r²SCAN+SOC gives Sc4SiTe3 in Pm-3m a density of states within about 0.2 eV of the Fermi level of 0.436 states/eV per atom. r2SCAN gives Lu₆P₃As₂Bi in No. 12 a mean distance from the Lu site to its 6 nearest neighbours of 2.849 Å. HSE06 gives MgSc₂ZrO₆ in No. 146 a volume of 11.7 Å³ per atom. PBEsol predicts that In₅GaP₄Sb₂ in No. 8 (+1.6% (001) biaxial strain) has a calculated band gap of 0.00 eV.